First-principles data

Q: What does DFT-PBEsol give for Sr2YFeO6 (Fm-3m, No. 225) (remark: not the ground state)?
A: The Poisson's ratio (Hill average) is 0.321, the longitudinal speed of sound in a polycrystal is 6.611 km/s, the transverse speed of sound in a polycrystal is 3.391 km/s and the elastic Debye temperature is 484.0 K.

Q: What does DFT-PBEsol give for ScNiCuZn (F-43m, No. 216)?
A: The Poisson's ratio (Hill average) is 0.357, the longitudinal speed of sound in a polycrystal is 5.047 km/s, the transverse speed of sound in a polycrystal is 2.383 km/s and the elastic Debye temperature is 334.0 K.

Q: What does DFT-PBEsol give for Ba2GaSi (Amm2, No. 38)?
A: The Poisson's ratio (Hill average) is 0.254, the longitudinal speed of sound in a polycrystal is 3.184 km/s, the transverse speed of sound in a polycrystal is 1.828 km/s and the elastic Debye temperature is 190.7 K.

Task: estimate the DFT (LDA) result for Hf3ZrN (Pm-3m).
Answer: Poisson's ratio (Hill average) 0.271, longitudinal speed of sound in a polycrystal 4.840 km/s, transverse speed of sound in a polycrystal 2.714 km/s and elastic Debye temperature 347.8 K

Task: estimate the DFT-r2SCAN result for Ta3Pt (Pm-3n).
Answer: Poisson's ratio (Hill average) 0.303, longitudinal speed of sound in a polycrystal 4.667 km/s, transverse speed of sound in a polycrystal 2.480 km/s and elastic Debye temperature 319.2 K

Q: What does DFT-r2SCAN give for Ca6Mg2N (Fm-3m, No. 225)?
A: The Poisson's ratio (Hill average) is 0.280, the longitudinal speed of sound in a polycrystal is 5.138 km/s, the transverse speed of sound in a polycrystal is 2.841 km/s and the elastic Debye temperature is 301.0 K.

Task: estimate the DFT (LDA) result for ZnSnF6 (Fm-3m).
Answer: Poisson's ratio (Hill average) 0.346, longitudinal speed of sound in a polycrystal 6.188 km/s, transverse speed of sound in a polycrystal 3.001 km/s and elastic Debye temperature 405.8 K

Task: estimate the DFT-HSE06 result for strontium hexafluorogermanate (SrGeF6) (Fm-3m, No. 225).
Answer: Poisson's ratio (Hill average) 0.326

Q: What does DFT-HSE06 give for NbPt2 (Fd-3m, No. 227)?
A: The Poisson's ratio (Hill average) is 0.307, the longitudinal speed of sound in a polycrystal is 5.098 km/s, the transverse speed of sound in a polycrystal is 2.691 km/s and the elastic Debye temperature is 353.2 K.

Q: What does DFT-r2SCAN give for RhBiS (P213, No. 198)?
A: The Poisson's ratio (Hill average) is 0.263, the longitudinal speed of sound in a polycrystal is 4.649 km/s, the transverse speed of sound in a polycrystal is 2.638 km/s and the elastic Debye temperature is 323.2 K.

Task: estimate the DFT-PBEsol result for CdSc2O4 (Fd-3m, No. 227).
Answer: Poisson's ratio (Hill average) 0.333, longitudinal speed of sound in a polycrystal 6.838 km/s, transverse speed of sound in a polycrystal 3.423 km/s and elastic Debye temperature 488.3 K

Q: What does DFT-PBEsol give for fluorite-type cobalt disilicide (Fm-3m, No. 225)?
A: The Poisson's ratio (Hill average) is 0.317, the longitudinal speed of sound in a polycrystal is 7.731 km/s, the transverse speed of sound in a polycrystal is 4.005 km/s and the elastic Debye temperature is 575.2 K.
Experiment gives it a Debye temperature of 510 K.

Task: estimate the DFT-r2SCAN result for Gd2La2ON3 (Pm).
Answer: Poisson's ratio (Hill average) 0.252, longitudinal speed of sound in a polycrystal 5.631 km/s, transverse speed of sound in a polycrystal 3.242 km/s and elastic Debye temperature 420.3 K

Task: estimate the DFT-PBEsol result for VFeO3 (R3c, No. 161) (remark: doubtful).
Answer: Poisson's ratio (Hill average) 0.387, longitudinal speed of sound in a polycrystal 7.402 km/s, transverse speed of sound in a polycrystal 3.184 km/s and elastic Debye temperature 503.2 K

Task: estimate the DFT-PBEsol result for Ru2IrNi (Pmm2, No. 25).
Answer: Poisson's ratio (Hill average) 0.262, longitudinal speed of sound in a polycrystal 6.271 km/s, transverse speed of sound in a polycrystal 3.562 km/s and elastic Debye temperature 503.3 K

Task: estimate the DFT-PBEsol result for inverse perovskite La3InO.
Answer: Poisson's ratio (Hill average) 0.268, longitudinal speed of sound in a polycrystal 4.184 km/s, transverse speed of sound in a polycrystal 2.356 km/s and elastic Debye temperature 266.3 K

Q: What does DFT-PBEsol give for Ag3TlTiS4 (P-43m, No. 215)?
A: The Poisson's ratio (Hill average) is 0.420, the longitudinal speed of sound in a polycrystal is 3.188 km/s, the transverse speed of sound in a polycrystal is 1.182 km/s and the elastic Debye temperature is 137.4 K.

Task: estimate the DFT-PBEsol result for Hf3Zr (Pmm2).
Answer: Poisson's ratio (Hill average) 0.298, longitudinal speed of sound in a polycrystal 3.868 km/s, transverse speed of sound in a polycrystal 2.076 km/s and elastic Debye temperature 247.0 K

Task: estimate the DFT-PBEsol result for K2YO6I (Fm-3m, No. 225).
Answer: Poisson's ratio (Hill average) 0.239, longitudinal speed of sound in a polycrystal 7.035 km/s, transverse speed of sound in a polycrystal 4.119 km/s and elastic Debye temperature 566.2 K

Q: What does DFT-PBEsol give for antiperovskite Sr3SnO (Pm-3m)?
A: The Poisson's ratio (Hill average) is 0.185, the longitudinal speed of sound in a polycrystal is 4.492 km/s, the transverse speed of sound in a polycrystal is 2.793 km/s and the elastic Debye temperature is 307.4 K.

Task: estimate the DFT-r2SCAN result for BaLi3 (Pmmm).
Answer: Poisson's ratio (Hill average) 0.216, longitudinal speed of sound in a polycrystal 3.103 km/s, transverse speed of sound in a polycrystal 1.867 km/s and elastic Debye temperature 193.4 K

Task: estimate the DFT-PBEsol result for Y2RuP (Amm2, No. 38).
Answer: Poisson's ratio (Hill average) 0.306, longitudinal speed of sound in a polycrystal 5.102 km/s, transverse speed of sound in a polycrystal 2.697 km/s and elastic Debye temperature 329.5 K

Q: What does PET-OMAD-S (machine-learned potential) give for half-Heusler TiNiGe (F-43m, No. 216)?
A: The Poisson's ratio (Hill average) is 0.266, the longitudinal speed of sound in a polycrystal is 6.172 km/s, the transverse speed of sound in a polycrystal is 3.485 km/s and the elastic Debye temperature is 472.4 K.

Q: What does DFT-PBEsol give for Ca4Ru (Pm-3m, No. 221)?
A: The Poisson's ratio (Hill average) is 0.281, the longitudinal speed of sound in a polycrystal is 4.322 km/s, the transverse speed of sound in a polycrystal is 2.385 km/s and the elastic Debye temperature is 246.3 K.